Computed values

gas-phase dissociative attachment (e + B(NCO)3 → NCO + B(NCO)2⁻) | r2SCAN-D4//ωB97X-D3(BJ) (remark: not checked against measurements) | thermochemical threshold energy at 0 K 4.41 eV